First-principles data

## Cl at the Σ3 symmetric tilt boundary with (111) boundary plane and [1-10] tilt axis in fcc Cu, substituting for Cu on the boundary plane, one solute atom per 0.66 nm²
r2SCAN results
remark: this method missed its lab check
energy of the segregated solute minus that of the solute on a substitutional site in bulk Cu: 0.02 eV